formula & symmetry & system & method & computed band-gap energy [eV] \\
\hline
C4H9Cl2F3O3PSeSb & P21/c & on the lattice of C4H9Cl2F3O3PSSb & HISS+SOC & 4.9 \\